First-principles data

According to RPBE ΔSCF on r2SCAN+rVV10 geometries, an O atom (bonded to H and C, and to Pd of the surface) of intact adsorbed iPrOH on bare Pd(111) (coverage 0.95 per nm²) has a BE(O 1s) relative to the Fermi edge with single-line experimental calibration of 532.33 eV.

At the B3LYP-D4/C-PCM level, the intermediate in the aqueous cleavage of the Si-C bond of Si(OH)2F-CH3 (a cluster model of a low-k organosilicate) by F⁻ with NH4⁺ (3 further explicit waters, etchant at 1 mol/L, its parts already together, associative path; at this point: adduct) shows a Si-C bond distance (bond to the leaving group) of 1.870 angstrom.

According to r²SCAN, Au on Ti's site in tetragonal SrTiO3 in I4/mcm (net spin 1 μB at charge 0 and 0 μB at charge -1) (remark: one charge is never the lowest (negative U); depends on the cell's size; may include a distortion of the host itself; this method missed its lab check) has a (0/−1) acceptor level above the valence band of 1.34 eV and a (0/−1) acceptor level below the conduction band of 0.96 eV.

At the HSE06 ΔSCF on r2SCAN+rVV10 geometries level, a surface Si atom (bonded to 3 N, and to C of the adsorbate; 2.2 Å below the adsorbate-free surface's top heavy atom) beside reacted CO (inserted into a surface Si-N bond) on amorphous Si₃N₄ surface bearing 4.3 F nm⁻² and 4.3 NH nm⁻² (coverage = 0.86/nm2) (remark: its lab check passed, but had no case like this; one small patch, and a learned potential made the glass; the surface is metastable, as it has a lower form; other products may be lower) shows a Si 2p3/2 BE (vs. E_vac of the adsorbate-free surface, one-point calibration to experiment) of 106.45 eV and a Si 2p3/2 CLS relative to the substrate component of -0.64 eV.

According to HSE, La_Zr–La_Zr in zircon-type O₄SiZr (charge -1, spin 1/2, about Cs symmetry, nucleus: O with 1 Si at 1.60 Å, 1 Zr at 2.14 Å and 1 La at 2.53 Å, 2.44 Å from the atom with the most spin) has a ¹⁷O A-tensor eigenvalue of smallest magnitude of 18.2 MHz, an intermediate-magnitude principal value of the ¹⁷O hyperfine tensor of 19.1 MHz, a ¹⁷O HFC principal value Aii (greatest in magnitude) of -77.1 MHz and an A_iso^core(¹⁷O) of 27.1 MHz.

At the HSE06+D3(BJ)//r2SCAN+rVV10 level, a single iridium adatom on a bare InP(110) surface (adsorbate–surface reactions permitted) (remark: the same calculation in r2SCAN+rVV10 missed its lab check; it reacts with the surface, and a lower structure may well be missing) shows an Eb = E_slab + E_atom − E_slab+atom of 5.94 eV.

At the RPBE level, a single Ag adatom on Co(0001) under 1.5% of biaxial compression shows a shortest distance to an Co atom at the most stable adsorption site of 2.66 angstrom, a vertical distance above the outermost atom of the clean surface, at the minimum-energy site of 2.24 angstrom, a Bader charge q in the most favorable site of 0.01 e, a magnitude of the adatom's Hirshfeld magnetic moment (spin only) at the lowest-energy site of 0.01 Bohr magnetons and an energy in the hcp hollow less that in the fcc hollow of -0.004 eV.

At the binary-encounter-Bethe (BEB) theory on Hartree-Fock orbitals with an ωB97M-V threshold level, gaseous W(CO)5(SMe2) (name: pentacarbonyl(dimethyl sulfide)tungsten) (remark: not checked against measurements) shows a total cross section for ionization by electron impact at 8 eV of 0.149 Å², a total cross section for ionization by electron impact at 10 eV of 1.35 Å², a total cross section for ionization by electron impact at 12 eV of 2.59 Å², a total cross section for ionization by electron impact at 15 eV of 4.44 Å², a total cross section for ionization by electron impact at 20 eV of 8.73 Å² and a total cross section for ionization by electron impact at 30 eV of 17.1 Å².